First-principles data

Within GGA-PBEsol, YPd2Ga (Pnma) (r2SCAN structure, axes c < b < a) is found to have an average carrier speed at the Fermi level of 4.03 ×10⁵ m/s.

the aqueous cleavage of the Nb-O bond of NbO(OH)2-ONbO(OH)2 (a cluster model of Nb2O5) by H3PO4 (3 further explicit waters, etchant at 1 mol/L, a path on which the metal first binds the new group) was studied in ωB97M-V/SMD//B3LYP-D4 (remark: this method missed its lab check; includes the metal's uptake of water; the metal may hold too few waters; forms with a further bridge, which can be much lower, were left out), where its E<sub>elec</sub>(RC) rel. to isolated reactants equals -69.5 kJ mol⁻¹, its ΔE<sub>elec</sub> of TS1 (Nb-O formation) vs. separated reactants equals -60.9 kJ mol⁻¹, its ΔE<sub>elec</sub> of Int1 (incoming non-aqua ligand coordinated to the metal, bond not yet cleaved) relative to infinitely separated reactants equals -92.0 kJ mol⁻¹, its ΔE(TS2, H transfer) relative to separated reactants equals -90.3 kJ mol⁻¹, its electronic energy of the second reaction intermediate referenced to the free reactants (before bond cleavage, metal bearing a new non-water ligand) equals -127.0 kJ mol⁻¹ and its electronic energy change from the separate reactants to transition state 3 (2 hydrogen transfers) equals -106.6 kJ mol⁻¹.

the aqueous cleavage of the Si-O bond of Si(OSiH3)F2-OSiH3 (a cluster model of SiO2) by acetic acid (3 further explicit waters, etchant at 1 mol/L, associative path) was studied in ωB97M-V/SMD//B3LYP-D4 (remark: this method missed its lab check), where its effective activation Gibbs energy at 25 °C (maximum rise above the lowest preceding minimum, reactants included) equals 77.1 kJ mol⁻¹, its log10 of the reaction rate per bond in 1/s from the Eyring equation at 25 °C with 1 M etchant equals -0.7 and its log10 k<sub>Eyring</sub> (second order, per bond, k in L mol⁻¹ s⁻¹, dilute limit, 25 °C) equals -0.7.

An O atom (bonded to 4 In at 2.16 to 2.27 Å) in amorphous In-Ga-Zn oxide (In:Ga:Zn = 10:1:1) (defect-free, quenched sample 1) was studied in r²SCAN with semicore states (remark: such values missed their lab check; a learned potential made the glass; the sign means little, as η is near 1), where its ¹⁷O C_Q equals -2.75 MHz.

The reaction C-H* + RuO4 → C-(RuO4·H)* at a full inhibitor layer of HCOOH (bound by HCOOH + OH* → CHO2* + H2O; 1.4 per nm²) on methylated amorphous SiO<sub>2</sub> with 2.8 Si-CH<sub>3</sub>/nm² and 1.4 OH/nm² (model of SiOCH) (1.45 nm² cell, gas at 10 Pa) was studied in transition-state theory on r²SCAN+rVV10 (remark: not checked against measurements; one patch of a glass that a learned potential made; the slab may have a lower form; with estimated vibrations), where its log10 of the site-normalized net reaction rate in s⁻¹ at 150 °C, with competing channels neglected equals -9.3, its log10 of the site-normalized net reaction rate in s⁻¹ at 250 °C, with competing channels neglected equals -7.5 and its log10 of the site-normalized net reaction rate in s⁻¹ at 350 °C, with competing channels neglected equals -6.3.

H at an interstitial site in a-InGaZnO<sub>4</sub> (168-atom sample no. 8) was studied in HSE06 + transition-state theory with r²SCAN prefactors (remark: a learned potential made the glass; the activation energy is too high, to judge by measurements; corrected for the glass's own relaxation), where its E<sub>a</sub> of defect diffusion in charge state +1, 100–400 °C equals 1.28 eV and its lg(D<sub>0</sub> / cm² s⁻¹), charge state +1, Arrhenius fit over 100–400 °C equals -2.0.

Within rev-vdW-DF2, cyclo[CCHCHCHCH] adsorbed on Si-terminated Mo3Si(110) is found to have a minimum bond length from adsorbed-species carbon to surface silicon of 1.86 Å, a minimum bond length from adsorbed-species carbon to surface molybdenum of 2.34 Å, a maximum C–C bond distance in the adsorbate of 1.47 Å and an intra-adsorbate C–H bond length of 1.09 Å.

Within PBE0-D3(BJ), gaseous Sc(acnac)3 (acnac: 4-methylamino-3-penten-2-onato) is found to have a minimum Sc-N distance from the central atom to a ligand of 2.229 Å, a maximum centre–ligand Sc–N bond distance of 2.257 Å, a minimum Sc-O distance from the central atom to a ligand of 2.045 Å, a maximum centre–ligand Sc–O bond distance of 2.075 Å, an IAO atomic charge at the Sc centre of 1.41 e and a net Bader charge on the Sc center of 2.16 e.

Within ωB97M-V/C-PCM//B3LYP-D4, the aqueous etch step in which HF breaks the Si-N bond of Si(OH)<sub>2</sub>-NH in silicon nitride modeled as the ring cluster Si(OH)<sub>2</sub>NH(SiH<sub>2</sub>NH)<sub>3</sub> (3 further explicit waters, etchant at 1 mol/L, associative path) (remark: this method missed its lab check) is found to have a free energy of the pre-reaction complex with respect to the isolated reactants at 25 °C of 30.2 kJ mol⁻¹, a ΔG of TS1 for Si-F bond formation at 25 °C with respect to the separate reactants of 52.2 kJ mol⁻¹, a G(first intermediate, adduct) − G(separated reactants) at 25 °C of 4.9 kJ mol⁻¹, a ΔG of the second intermediate vs. separated reactants (adduct, 25 °C) of 5.5 kJ mol⁻¹, a ΔG‡(TS2) with respect to the separated reactants for Si–N bond scission at 25 °C of 11.5 kJ mol⁻¹ and a relative free energy of the product complex (PC) at 25 °C, with the sum of the isolated reactants set to zero of -30.3 kJ mol⁻¹.

An O atom (bonded to 3 In and 1 Zn; 3.99 Å from the defect) at an O vacancy (charge +2; the missing O was bonded to 2 In, 1 Ga and 1 Zn; nearest metals In at 2.1 Å, In at 2.3 Å, Ga at 2.4 Å, Zn at 2.9 Å and Ga at 3.3 Å) in amorphous 3:1:2 indium-gallium-zinc oxide was studied in LAK on r²SCAN geometries (remark: such values missed their lab check; a learned potential made the glass; includes a lasting rearrangement of the glass; the sign means little, as η is near 1), where its ¹⁷O C_Q equals -2.07 MHz.

the oxidative addition of NH<sub>3</sub> to Ir(acac)(CO)<sub>2</sub> to form IrH(acac)(NH<sub>2</sub>)(CO)<sub>2</sub> in the gas phase (acac: acetylacetonate) was studied in ωB97X-D3(BJ), where its Hirshfeld charge of Ir in the first reactant equals 0.09 e, its N–H interatomic distance for the bond undergoing reaction in the second reactant equals 1.01 Å, its MBO of the reacting N–H bond in reactant 2 equals 1.00 and its Hirshfeld charge on N in the second reactant equals -0.33 e.

silicon substituted on the hafnium site at the 180° domain wall on (100) in ferroelectric Pca2_1 HfO<sub>2</sub> (with the tetragonal pattern kept and the polar layers in register, charge 0, defect at (0, 0, 0) of the non-polar parent's cell, one defect per 51 Å² of wall) was studied in PBEsol on r²SCAN+rVV10 geometries (remark: not checked against measurements; the fixed cell favours places midway through a step; the wall is held partway through a step, so it depends on the defects' spacing), where its binding energy of the defect to the domain wall, positive for attraction equals 0.560 eV.

The reaction Mg-O + H2O → Mg-OH + H-O of one molecule with one Mg-O bond in amorphous CaMgSi2O6 (at one 1.91 Å bond picked as typical, with the attacked Mg bonded to 4 O, and the leaving O to 1 Si, 1 Mg and 1 Ca at angles of 98° and 142° to the bond) was studied in r²SCAN+rVV10 (remark: barely checked against measurements; a learned potential made the glass; other bonds change too; probably about 0.2 eV too low, to judge by coupled cluster on molecules; the search is unsure in glasses with a metal; includes the molecule's move from another atom, where it may react more easily; the attacked bond doesn't fully break), where its barrier height from the molecule's lowest-energy configuration adjacent to the bond equals 1.11 eV.

H<sub>Se</sub> in zinc-blende SeZn was studied in HSE (remark: the host's gap may be too narrow; this method missed its lab check), where its charge-state transition level (-/+) referenced to the VBM equals 2.04 eV and its charge-state transition level (-/+) under the CBM equals 0.38 eV.

Within r²SCAN, O bound to a monovacancy in Os (P6<sub>3</sub>/mmc) (O next to 3 Os) (remark: not checked against measurements) is found to have a binding energy E<sub>b</sub> between the vacancy and the O interstitial (zero-point vibrations omitted, positive if binding is favourable) of 3.53 eV and a vacancy trapping energy of interstitial oxygen with zero-point correction (positive when trapping is favorable) of 3.57 eV.

Within HISS, Hg<sub>Hf</sub> in m-HfO<sub>2</sub> (net spin 1 μB at charge -3 and 0 μB at charge -4, in a metastable form at charge -4) (remark: one charge is never the lowest (negative U); one vibration describes it poorly; such values missed their lab check) is found to have a Huang–Rhys S of the final charge state -3 after a vertical transition at the geometry of charge state -4 of 130, an effective phonon energy ħΩ in charge state -3, along the -3/-4 configuration coordinate of 14 meV, a Huang–Rhys S of the final charge state -4 after a vertical transition at the geometry of charge state -3 of 73 and an effective phonon energy ħΩ in charge state -4, along the -3/-4 configuration coordinate of 19 meV.

Within HSE, a Si dangling bond (three O back bonds) near the interface of SiO<sub>2</sub> with the polar faces of 4H-SiC (4.6 Å into the amorphous SiO2 from interface 1, the Si face, (0001), of 4H-SiC against SiO2, total charge 0, reaction: Si-Cl + H2O → Si-OH + HCl) (remark: one path at one site in one model; the bonds that change differ from those named; an end point may not be fully relaxed; not checked against measurements) is found to have a forward activation energy of 1.32 eV.

Within ωB97M-V//ωB97X-D3(BJ), the gas-phase dissociation C2F5Cl → CF2Cl + CF3 (parent molecule: chloropentafluoroethane) (remark: not checked against measurements) is found to have a bond dissociation energy (BDE) at 0 K of 4.03 eV.

Within PBEsol on HSE06+D3(BJ) geometries, an O dangling bond (backed by two Hf) (charge -1; 1.2 Å into the amorphous HfO2 from the interface; nearest its centre are O at 0.0 Å, Hf at 1.9 Å and Hf at 2.0 Å) in a stack of single-layer WS<sub>2</sub> with an amorphous HfO<sub>2</sub> overlayer (remark: atoms' shifts narrowly missed their lab check; one small model of the interface) is found to have an initial-state O 1s binding energy shift due to the defect, for a single atom 0.0 Å from the defect centre of -1.51 eV, an initial-state Hf 4f binding energy shift due to the defect, for a single atom 1.9 Å from the defect centre of -0.36 eV, an initial-state Hf 4f binding energy shift due to the defect, for a single atom 2.0 Å from the defect centre of -0.50 eV, an initial-state O 1s binding energy shift due to the defect, for a single atom 2.6 Å from the defect centre of -0.42 eV, an initial-state O 1s binding energy shift due to the defect, for a single atom 2.9 Å from the defect centre of -0.18 eV and a defect-induced initial-state O 1s binding-energy shift averaged over 2 atoms 3.1 Å from the defect center of -0.20 eV.

HfO<sub>2</sub>:(Al,F) in the polar Pca2₁ phase, 6.25% cation-site Al and 3.12% anion-site F (stress-free, one quasi-random Hf30Al2O62F2 cell) was studied in LDA (remark: not checked against measurements), where its cell parameter a equals 5.182 Å, its cell parameter b equals 4.960 Å and its lattice constant c equals 4.988 Å.

the reaction Ru(EtCp)* + H* → Ru* + EtCpH* on Al-terminated RuAl(100) (EtCpH: 1-ethylcyclopentadiene) was studied in rev-vdW-DF2 (remark: this method missed its lab check; the saddle is only one stage's, and another may be higher; a much lower path may exist; DFT didn't follow the whole path), where its activation energy relative to the separately adsorbed reactants equals 2.62 eV.

Within r²SCAN+rVV10, 4H-NdLuO<sub>3</sub> (stress-free) (remark: not checked against measurements; the 4H hexagonal cell is probably only metastable; the 4H hexagonal cell is partly reconstructed; the 4H hexagonal cell's phonons weren't tested) is found to have an energy with the perovskite phase taken as zero of 729.5 meV per formula unit.

Within rev-vdW-DF2, adsorbed NH<sub>2</sub> on Si-terminated IrSi(011), with lattice axes ordered b < a < c (1.57 nm² cell) (remark: not checked against measurements; the surface itself rearranges; may be far too high, as forms that rebuild the surface were set aside) is found to have a mean energy of formation per adsorbate from NH<sub>3</sub>(g) and H<sub>2</sub>(g) at 14.6 per nm² of -0.02 eV.

the gas-phase dissociation SnMe3(NC4H8)⁺ → SnMe2(NC4H8)⁺ + CH3 (ligand: pyrrolidino) was studied in ωB97M-V//ωB97X-D3(BJ) (remark: not checked against measurements), where its dissociation energy at 0 K equals 2.01 eV.